DFT results

monoclinic Cl7ITi3 [Cm] / r2SCAN+U+rVV10 / mean Bader effective charge QB of Ti: 1.77 e / mean Bader effective charge QB of I: -0.51 e / mean Bader effective charge QB of Cl: -0.68 e
rhombohedral BaBe2CdCl8 [R-3] / DFT-r2SCAN / mh* (ab plane): 7.3 m_0 / hole effective mass along [001]: 5.8 m_0
corundum-type O3Tl2 / DFT-r2SCAN / Tl 6s projected DOS at the Fermi level (states/eV per Tl atom): 0.00 / Tl 6p projected DOS at the Fermi level (states/eV per Tl atom): 0.001 / O 2p projected DOS at the Fermi level (states/eV per O atom): 0.068
orthorhombic CrGa5Ti6 [Immm] / DFT-r2SCAN / mean Bader atomic volume of titanium: 12.0 Å³ / mean Bader atomic volume of chromium: 16.5 Å³ / mean Bader atomic volume of gallium: 19.7 Å³
BaMgGeSe4 [P21/m] / r2SCAN+rVV10 / V/N: 27.5 A^3/atom
monoclinic EuO13Pb4Sb3 [Cm] / DFT-r2SCAN / m(Eu): 5.93 μ_B
orthorhombic LiS3TeTl [Cmcm] / DFT-r2SCAN / DOS at EF: 0.085 per eV per atom
hexagonal Al2Au3Zr [P6_3/mmc] / DFT-r2SCAN (remark: metallic, and in good metals electrons carry most of the heat) / B/G: 3.41 / longitudinal speed of sound: 4.12 km s⁻¹ / vt: 1.89 km s⁻¹ / Debye velocity: 2.13 km s⁻¹ / ΘD: 244 K / minimum phonon thermal conductivity: 0.65 W/mK
Mg2NiIr [Fm-3m] / DFT-r2SCAN / mean Bader effective charge QB of Mg: 1.59 e / mean Bader effective charge QB of Ni: -0.78 e / mean Bader effective charge QB of Ir: -2.40 e
orthorhombic AsAu2BiCs4 [Amm2] / r2SCAN+rVV10 / bismuth 6p occupation number per atom: 4.4 / normalized first moment of the occupied Bi 6p projected density of states about the VBM: -1.33 eV / arsenic 4s occupation number per atom: 1.8 / normalized first moment of the occupied As 4s projected density of states about the VBM: -10.02 eV / arsenic 4p occupation number per atom: 4.4 / normalized first moment of the occupied As 4p projected density of states about the VBM: -1.62 eV
rhombohedral C5NbTa2Ti2 [R3m] / DFT-r2SCAN / imaginary dielectric function ε2 (interband only) at 3 eV: 12 / imaginary dielectric function ε2 (interband only) at 5 eV: 11
orthorhombic AsNiO5Zn [Pnma] / DFT-HSE06 / max abs(m) in Ni atomic spheres: 1.00 μ_B / max abs(m) in O atomic spheres: 0.15 μ_B